Calculated properties

Calculations on SnGeSi₂O₈ [P1, No. 1] (+2.4% biaxial strain in the (001) plane, other dimensions held) with PET-OMAD-S (machine-learned potential) yield an energy difference ΔE with respect to the unstrained lattice of 1.789 meV/atom and a mean biaxial stress (tension positive) of 0.758 GPa.
With DFT (PBE), we obtain for AlInGa₂S₆ [R3, No. 146] (+3% uniaxial strain along [11-20]) a calculated direct band gap of 1.218 eV.